Within transition-state theory on ωB97M-V//r²SCAN+rVV10, the reaction SiH3Me → SiH2Me* + H* (opening one of the surface's Si-Ge bonds; SiH3Me = methylsilane) on Si0.5Ge0.5(100)-(2×1), with one H on each dimer atom (1.22 nm² cell, gas at 10 Pa) (remark: r2SCAN+rVV10 missed its lab check on sticking probabilities; one random arrangement of the alloy; with estimated vibrations) is found to have a log10 of net reaction events per site per second at 150 °C, disregarding competing reactions of -19.5, a log10 of net reaction events per site per second at 250 °C, disregarding competing reactions of -15.4, a log10 of net reaction events per site per second at 350 °C, disregarding competing reactions of -12.5 and a log10 of net reaction events per site per second at 450 °C, disregarding competing reactions of -10.5. Within transition-state theory on HSE06-D3(BJ)//r²SCAN+rVV10, the reaction C4H9O2* + H2 → C4H10O2 + H* at a full inhibitor layer of butanal (bound by butanal + H* → C4H9O*; 3.0 per nm²) on hydroxylated (1̄11) surface of monoclinic ZrO₂, with 4.5 bridging OH groups per nm² (supercell area 1.33 nm², p_gas = 10 Pa) (remark: r2SCAN+rVV10 missed its lab check on layers' densities and losses; the reference surface relaxed to a lower form) is found to have a log10 of net reaction events per site per second at 150 °C, disregarding competing reactions of -22.6, a log10 of net reaction events per site per second at 250 °C, disregarding competing reactions of -16.7, a log10 of net reaction events per site per second at 350 °C, disregarding competing reactions of -12.7 and a log10 of net reaction events per site per second at 450 °C, disregarding competing reactions of -9.9. Within transition-state theory on r²SCAN+rVV10, the reaction Hf(NMe2)4 → C8H23HfN4* + H* (by C-H scission; Hf(NMe2)4 = tetrakis(dimethylamido)hafnium) at a full inhibitor layer of CF3COOH (bound by CF3COOH → C2OF3* + O* + ½ H2; 3.4 per nm²) on clean W(110) (supercell area 1.48 nm², p_gas = 10 Pa) (remark: not checked against measurements; a product has no bond to the surface, and might desorb; assumes that the H is carried off; from a constrained structure, not a true saddle; the adsorbed precursor is ionized, so this holds only at about one per cell; with estimated vibrations) is found to have a log10 of net reaction events per site per second at 150 °C, disregarding competing reactions of 4.1, a log10 of net reaction events per site per second at 250 °C, disregarding competing reactions of 4.1 and a log10 of net reaction events per site per second at 350 °C, disregarding competing reactions of 4.0. The reaction O-[C3H9Si]* + Hf(NMe2)4 → O-Hf(NMe2)3* + [C3H9Si]NMe2 (Hf(NMe2)4 = tetrakis(dimethylamido)hafnium) at a full inhibitor layer of hexamethyldisilazane (bound by SiMe3(NHSiMe3) + H* → SiC3H9* + SiC3H11N; 2.5 per nm²) on amorphous HfO₂ with 6.7×10¹⁴ OH/cm² (supercell area 1.19 nm², p_gas = 10 Pa) was studied in transition-state theory on r²SCAN+rVV10 (remark: not checked against measurements; an unconfirmed saddle; one patch of a glass that a learned potential made; other bonds change too; with estimated vibrations), where its log10 of net reaction events per site per second at 150 °C, disregarding competing reactions equals -20.0, its log10 of net reaction events per site per second at 250 °C, disregarding competing reactions equals -17.7 and its log10 of net reaction events per site per second at 350 °C, disregarding competing reactions equals -16.1. The reaction OH* + benzotriazole → C6H4N3* + H2O on amorphous Al2O3 with 7.2 OH per nm² (1.11 nm² cell, gas at 10 Pa) was studied in transition-state theory on optB88-vdW//r²SCAN+rVV10 (remark: r2SCAN+rVV10 missed its lab check on sticking probabilities; a higher saddle may lie on the way; includes a surface proton's move; one patch of a glass that a learned potential made; other bonds change too; the slab has a lower form), where its log10 of net reaction events per site per second at 150 °C, disregarding competing reactions equals 0.7, its log10 of net reaction events per site per second at 250 °C, disregarding competing reactions equals 3.2, its log10 of net reaction events per site per second at 350 °C, disregarding competing reactions equals 3.2 and its log10 of net reaction events per site per second at 450 °C, disregarding competing reactions equals 3.0. The reaction Ru(dmbd)(CO)3 → Ru(dmbd)(CO)2* + CO* (Ru(dmbd)(CO)3 = tricarbonyl(2,3-dimethylbutadiene)ruthenium) at a full inhibitor layer of butanal (bound by butanal → C4H7O* + ½ H2; 3.8 per nm²) on clean Ru(0001) (supercell area 1.57 nm², p_gas = 10 Pa) was studied in transition-state theory on optB88-vdW//r²SCAN+rVV10 (remark: not checked against measurements; an unconfirmed saddle; the inhibitors move aside, over an unknown barrier; the product can fall back, so it assumes a further step that takes 1 s; the top may be a constrained point on the way into the layer; with estimated vibrations), where its log10 of net reaction events per site per second at 150 °C, disregarding competing reactions equals -9.5, its log10 of net reaction events per site per second at 250 °C, disregarding competing reactions equals -8.3 and its log10 of net reaction events per site per second at 350 °C, disregarding competing reactions equals -8.7. Within transition-state theory on optB88-vdW//r²SCAN+rVV10, the reaction N-H* + Hf(NMe2)4 → N-Hf(NMe2)3* + HNMe2 (Hf(NMe2)4 = tetrakis(dimethylamido)hafnium) at a full inhibitor layer of methanesulfonic acid (bound by MeSO3H + NH2* → CH3SO3* + NH3; 3.4 per nm²), less one molecule per cell, on amorphous Si₃N₄ surface with 4.3 NH₂ nm⁻² and 4.3 NH nm⁻² (supercell area 1.16 nm², p_gas = 10 Pa) (remark: not checked against measurements; its edge-sharing tetrahedra may be unusually reactive; one patch of a glass that a learned potential made; the slab has a lower form; with estimated vibrations) is found to have a log10 of net reaction events per site per second at 150 °C, disregarding competing reactions of -10.7, a log10 of net reaction events per site per second at 250 °C, disregarding competing reactions of -10.1 and a log10 of net reaction events per site per second at 350 °C, disregarding competing reactions of -9.7. Within transition-state theory on optB88-vdW//r²SCAN+rVV10, the reaction Mo(NMe2)4 → C8H23MoN4* + H* (by C-H scission; Mo(NMe2)4 = tetrakis(dimethylamido)molybdenum) at a full inhibitor layer of acetylacetone (enol) (bound by Hacac → C5H7O2* + ½ H2; 3.3 per nm²), less one molecule per cell, on bare Mo(110) (1.54 nm² cell, gas at 10 Pa) (remark: not checked against measurements; an unconfirmed saddle; assumes that the H is carried off; with estimated vibrations) is found to have a log10 of net reaction events per site per second at 150 °C, disregarding competing reactions of -3.7, a log10 of net reaction events per site per second at 250 °C, disregarding competing reactions of -4.0 and a log10 of net reaction events per site per second at 350 °C, disregarding competing reactions of -4.2. Within transition-state theory on r²SCAN+rVV10, the reaction O-H* + MoO2Br2 → O-MoOBr2(OH)* on amorphous SiO₂ with 4.1×10¹⁴ OH/cm² (supercell area 1.45 nm², p_gas = 10 Pa) (remark: this method missed its lab check on sticking probabilities; one patch of a glass that a learned potential made; the product can fall back, so it assumes a further step that takes 1 s; the slab has a lower form; with estimated vibrations) is found to have a log10 of net reaction events per site per second at 150 °C, disregarding competing reactions of -9.4, a log10 of net reaction events per site per second at 250 °C, disregarding competing reactions of -10.4, a log10 of net reaction events per site per second at 350 °C, disregarding competing reactions of -11.0 and a log10 of net reaction events per site per second at 450 °C, disregarding competing reactions of -11.5. Within transition-state theory on optB88-vdW//r²SCAN+rVV10, the reaction [CO2]H* + RuO4 → [CO2]ORuO2(OH)* at a full inhibitor layer of HCOOH (bound by HCOOH → CHO2* + ½ H2; 5.6 per nm²) on clean TiN(100) (supercell area 1.78 nm², p_gas = 10 Pa) (remark: not checked against measurements; its electronic state is in doubt; the adsorbed precursor is ionized, so this holds only at about one per cell; with estimated vibrations) is found to have a log10 of net reaction events per site per second at 150 °C, disregarding competing reactions of 2.2, a log10 of net reaction events per site per second at 250 °C, disregarding competing reactions of 1.7 and a log10 of net reaction events per site per second at 350 °C, disregarding competing reactions of 1.3. Within transition-state theory on r²SCAN+rVV10, the reaction MoOCl4 → MoOCl3* + Cl* on disordered RuO₂ layer on Ru(0001), with 3.8 OH per nm² (a model of ruthenium's native oxide) (supercell area 1.57 nm², p_gas = 10 Pa) (remark: this method missed its lab check on sticking probabilities; a lower path may exist; a structure isn't fully relaxed; includes a rearrangement of the surface; its electronic state is in doubt; one patch of a glass that a learned potential made; the product can fall back, so it assumes a further step that takes 1 s; with estimated vibrations) is found to have a log10 of net reaction events per site per second at 150 °C, disregarding competing reactions of -5.7, a log10 of net reaction events per site per second at 250 °C, disregarding competing reactions of -4.7, a log10 of net reaction events per site per second at 350 °C, disregarding competing reactions of -4.0 and a log10 of net reaction events per site per second at 450 °C, disregarding competing reactions of -3.5. Within transition-state theory on optB88-vdW//r²SCAN+rVV10, the reaction Ru(EtCp)2 → C14H17Ru* + H* (by C-H scission; Ru(EtCp)2 = bis(ethylcyclopentadienyl)ruthenium) at a full inhibitor layer of benzotriazole (bound by benzotriazole → C6H4N3* + ½ H2; 4.7 per nm²), less one molecule per cell, on bare Cu(111) (1.48 nm² cell, gas at 10 Pa) (remark: not checked against measurements; assumes that the H is carried off; the inhibitors move aside, over an unknown barrier; with estimated vibrations) is found to have a log10 of net reaction events per site per second at 150 °C, disregarding competing reactions of -21.4, a log10 of net reaction events per site per second at 250 °C, disregarding competing reactions of -17.4 and a log10 of net reaction events per site per second at 350 °C, disregarding competing reactions of -14.7. The reaction HfCl4 → HfCl3* + Cl* at a full inhibitor layer of (dimethylamino)trimethylsilane (bound by SiMe3(NMe2) + H* → SiC3H9* + C2H7N; 3.4 per nm²), less one molecule per cell, on amorphous InGaZnO4 with 6.9 OH per nm² (1.16 nm² cell, gas at 10 Pa) was studied in transition-state theory on r²SCAN+rVV10 (remark: not checked against measurements; from a constrained structure, not a true saddle; one patch of a glass that a learned potential made; the product can fall back, so it assumes a further step that takes 1 s; the slab has a lower form; the top may be a constrained point on the way into the layer; with estimated vibrations), where its log10 of net reaction events per site per second at 150 °C, disregarding competing reactions equals 3.4, its log10 of net reaction events per site per second at 250 °C, disregarding competing reactions equals 2.7 and its log10 of net reaction events per site per second at 350 °C, disregarding competing reactions equals 1.3.